crystal; space group; case; functional; remark; result
MgFe6Ge4; -; (0001) film, about 13 Å thick (on the ordered crystal's own axes), with Si for the outermost Ge; PBEsol; -; "electronic density of states near the Fermi level (within about 0.2 eV) 0.836 states/eV per atom; spin polarisation near the Fermi level -48.04 %; maximum local spin moment 1.903 μB"
CuMn2Sn2; Pmma; Al substituting for Sn (6-fold site), 12.5% Al; AM05; -; "electronic density of states near the Fermi level (within about 0.4 eV) 0.702 states/eV per atom; spin polarisation near the Fermi level -23.53 %; total spin magnetic moment of the cell 20.66 μB; maximum local spin moment 2.908 μB"
Ag3PdHf2; P4mm, No. 99; neutral V_Hf center (next to 9 Ag and 1 Pd), 24-atom cell; PBEsol; -; electronic density of states near the Fermi level (within about 0.4 eV) 0.448 states/eV per atom
Ni2Ti4O; Fd-3m, No. 227; Mo_Ti center (16-fold site), 1 in 16; LDA; -; "electronic density of states near the Fermi level (within about 0.4 eV) 1.031 states/eV per atom; spin polarisation near the Fermi level 0.52 %; total spin magnetic moment of the cell 0.583 μB; maximum local spin moment 0.073 μB"
(1 1 0) B2 AlOs surface; -; 10.6 Å film; LDA; -; surface energy 2.82 J/m^2
(1 0 0) VRb2Cl3F surface; Immm, No. 71; 6.3 Å film; PBEsol+DMFT; not the ground state; "largest persistent d-electron local moment in the paramagnet 2.967 μB; maximum instantaneous local moment of a d shell 3.017 μB"
MgSi2O5; Cmcm, No. 63; -; PBEsol; without LO-TO splitting; top zone-centre optical mode 900 cm⁻¹
CaAg2IrF8; P2/m; neutral H interstitial, 36-atom cell, from the pure elements; r2SCAN+D3(BJ)-ATM; doubtful: it includes the strain energy of another functional's geometry; energy of formation 1.49 eV
BPSe4; I-4, No. 82; -; PBEsol; without LO-TO splitting; top zone-centre optical mode 606 cm⁻¹
Si2Te2I; P-1, No. 2; isolated sheet, 1 layer; r2SCAN+D3(BJ); -; ionisation energy 5.08 eV
Ni2In-type CoMnGe; -; Al_Ge center, 1 in 12; PET-OMat-S (machine-learned potential); -; energy of substitution -0.18 eV
Cr3Ta4C7; R3, No. 146; -; r2SCAN+rVV10; -; "electronic density of states near the Fermi level (within about 0.4 eV) 0.265 states/eV per atom; spin polarisation near the Fermi level 12.22 %; maximum local spin moment 2.337 μB"
WPt5; R32; (10-10) surface, 6.9 Å film; PBEsol; -; "mean nearest-neighbour (NN) spacing 2.590 Å; vertical distance between the film's topmost and bottommost nuclei 5.511 Å; shortest interatomic distance d_min 2.482 Å"
Al3NiTa2; R-3m, No. 166; Au_Ni center, 1 in 4; PBEsol; -; electronic density of states near the Fermi level (within about 0.4 eV) 0.481 states/eV per atom
GdLa2O3; P-3m1; (10-10) surface, 6.1 Å film; HSEsol; doubtful: the result may have an error that comes from the set-up or the analysis; maximum local spin moment 6.942 μB
(11-20) Zr2SbP surface; P63/mmc, No. 194; 3.8 Å film; BEEF-vdW; -; electronic density of states near the Fermi level (within about 0.2 eV) 0.565 states/eV per atom
In4Ga3P7; R3m; Si substituting for P (site 7 of 7), 1 in 21; PET-OMat-S (machine-learned potential); -; energy of substitution 1.63 eV
HfSiC2; P-4m2; -; r2SCAN; -; "lattice parameter a 3.301 Å; lattice constant c 4.796 Å"
ZnSr2O2I2; I4/mmm, No. 139; isolated sheet, 1 layer; MACE-MPA-0+D3(BJ) (machine-learned potential); -; formation energy per atom -2.14 eV atom⁻¹
OsCs2O2F4; C2/m, No. 12; neutral F_i center, 36-atom cell; r2SCAN+D3(BJ)-ATM; doubtful: differences from other cells or methods may come from unequal k-meshes, smearings or other settings; maximum local spin moment 0.222 μB
(0 1 0) Zn3PtBa surface; Cmc21, No. 36; 6.0 Å film; r2SCAN; -; "mean nearest-neighbour (NN) spacing 2.679 Å; vertical distance between the film's topmost and bottommost nuclei 4.527 Å; shortest interatomic distance d_min 2.504 Å"
(0 0 1) lanthanum diselenide surface; P21/c, No. 14; 4.2 Å film; LDA; doubtful: it includes the strain energy of another functional's geometry; surface energy 0.65 J/m^2
GaCoFe2C; P2/m, No. 10; Hg_Ga center, 1 in 6; r2SCAN+rVV10; -; "electronic density of states near the Fermi level (within about 0.4 eV) 0.604 states/eV per atom; spin polarisation near the Fermi level -43.29 %; total spin magnetic moment of the cell 31.93 μB; maximum local spin moment 2.258 μB"
(1 0 1) CuTa surface; P4/nmm, No. 129; 10.4 Å film; AM05; doubtful: it includes the strain energy of another functional's geometry; surface energy 2.79 J/m^2
IrSbS; Pca21; (010) surface, 12.0 Å film; r2SCAN; -; surface energy 1.61 J/m^2
MnMg2I6; P-31m, No. 162; isolated sheet, 2 layers; LDA+U; -; maximum local spin moment 4.552 μB
AlNb8; Fmmm, No. 69; neutral V_Al center, 36-atom cell; r2SCAN; -; "mean outward NN displacement Δr around the defect -0.014 Å; largest displacement of a host atom 0.156 Å"
Nb5CrRuPd; Pmm2; -; PBEsol; -; average bond length from Nb to its 14 closest atoms 2.932 Å
Nb2TaSc3C6; C2/m, No. 12; -; r2SCAN; -; volume per atom 11.7 Å^3/atom
CdHgS2; P-4m2; (100) surface, 18.6 Å film; HISS; -; theoretical energy gap 1.89 eV
GaSrSi; I41md, No. 109; neutral V_Ga center, 30-atom cell; r2SCAN; -; "mean outward NN displacement Δr around the defect 0.120 Å; largest displacement of a host atom 0.168 Å"
Ga3MnCa3Ge2; -; (10-10)-oriented slab, about 12 Å thick (on the ordered crystal's own axes); r2SCAN; -; work function Φ 2.85 eV